DFT (PBEsol) gives randomly distributed substitutional Ga on Ta sites in Ta (elemental tantalum) in No. 229 (3.0 per 100 lattice sites) a root-mean-square displacement of atoms from their ideal lattice positions of 0.02 Å and a maximum principal strain of any cell against the equal-volume ideal crystal, uncertainty up to 2 percentage points of 0.2 %.
DFT (PBEsol) predicts that randomly placed interstitial N atoms in Ru2Al3 in I4/mmm (6.0 per 100 lattice sites) has a root-mean-square displacement of atoms from their ideal lattice positions of 0.13 Å, a maximum principal strain of any cell against the equal-volume ideal crystal, uncertainty up to 2 percentage points of 1.4 %, a mean number of aluminum neighbours around an interstitial of 2.1 and a mean number of ruthenium neighbours around an interstitial of 3.8.